Calculated properties

TaWCoSn [I4/mmm]
functional: DFT (r2SCAN)
modulus of rigidity: 80 GPa
Young's modulus: 205 GPa

La2HfRuO6(010) [#14]
functional: DFT (r2SCAN)
γ_surf: 1.45 J m⁻²

SrNdGaO4 [#39]
functional: DFT (r2SCAN)
bulk modulus: 147 GPa

Mn5Si3B [P63/mcm]
functional: DFT (r2SCAN)
mass per unit volume: 5.98 g/cc
ΔE vs. competing phases: 31 meV atom⁻¹
atomization energy per atom: 4.38 eV per atom
density of states at the Fermi energy: 0.32 per eV per atom